r²SCAN+rVV10 gives tetragonal Rb₂SnBr₂Cl₂ (I4/mmm, No. 139) a nearest neighbours (Sn–Cl) of 2.73 Å, a nearest neighbours (Sn–Br) of 2.93 Å and a nearest neighbours (Rb–Br) of 3.35 Å.
r2SCAN gives hexagonal Er₃Ni₁₃B₂ (P6/mmm, No. 191) a nearest neighbours (Ni–B) of 2.02 Å, a nearest neighbours (Ni–Ni) of 2.40 Å, a nearest neighbours (Er–B) of 2.81 Å and a nearest neighbours (Er–Ni) of 2.81 Å.
r2SCAN gives CoGe (P63/mmc) a nearest neighbours (Co–Ge) of 2.38 Å.
r²SCAN+rVV10 predicts that BaCoGe (Cmme) has a nearest neighbours (Co–Ge) of 2.37 Å and a nearest neighbours (Ba–Ge) of 3.31 Å.
r2SCAN predicts that monoclinic Rb₂CeCu₃F₁₂ (Cm, No. 8) has a nearest neighbours (Cu–F) of 1.88 Å, a nearest neighbours (Ce–F) of 2.17 Å and a nearest neighbours (Rb–F) of 2.91 Å.
r2SCAN gives tetragonal CaNi₄P₂ (P4₂/mnm, No. 136) a nearest neighbours (Ni–P) of 2.27 Å and a nearest neighbours (Ca–P) of 2.78 Å.
r2SCAN predicts that hexagonal Dy₃NiGaS₇ (P6₃, No. 173) has a nearest neighbours (Ga–S) of 2.24 Å, a nearest neighbours (Ni–S) of 2.42 Å and a nearest neighbours (Dy–S) of 2.74 Å.
r2SCAN predicts that MAB phase Mo₂AlB₂ has a nearest neighbours (B–B) of 1.83 Å, a nearest neighbours (Mo–B) of 2.31 Å and a nearest neighbours (Al–B) of 2.38 Å.
r2SCAN predicts that tetragonal Ca₅MgZn₂ (I4/mcm, No. 140) has a nearest neighbours (Zn–Zn) of 2.70 Å, a nearest neighbours (Ca–Zn) of 3.16 Å and a nearest neighbours (Ca–Mg) of 3.47 Å.
r2SCAN gives LiYAuAl (F-43m) a nearest neighbours (Li–Al) of 2.89 Å, a nearest neighbours (Li–Y) of 2.89 Å and a nearest neighbours (Y–Au) of 2.89 Å.
r2SCAN predicts that tetragonal ZrPd₂Bi (P4/mmm, No. 123) has a nearest neighbours (Pd–Pd) of 2.71 Å, a nearest neighbours (Zr–Pd) of 2.87 Å and a nearest neighbours (Pd–Bi) of 3.07 Å.
r2SCAN gives cubic BaSrYBiO₆ (F-43m, No. 216) a nearest neighbours (Bi–O) of 2.08 Å, a nearest neighbours (Y–O) of 2.20 Å, a nearest neighbours (Ba–O) of 3.02 Å and a nearest neighbours (Sr–O) of 3.02 Å.
r²SCAN+rVV10 gives VHTe2 (R3m) a nearest neighbours (V–H) of 1.99 Å, a nearest neighbours (H–Te) of 2.71 Å and a nearest neighbours (V–Te) of 2.72 Å.
r²SCAN+rVV10 predicts that PtBi3 (Im-3) has a nearest neighbours (Pt–Bi) of 2.77 Å.
r²SCAN+rVV10 predicts that cubic Fr₂TlAuCl₆ (Fm-3m, No. 225) has a nearest neighbours (Au–Cl) of 2.59 Å, a nearest neighbours (Tl–Cl) of 2.70 Å and a nearest neighbours (Fr–Cl) of 3.74 Å.
r2SCAN predicts that tetragonal SnRuIrO₆ (P4₂nm, No. 102) has a nearest neighbours (Ir–O) of 1.96 Å, a nearest neighbours (Ru–O) of 1.96 Å and a nearest neighbours (Sn–O) of 2.04 Å.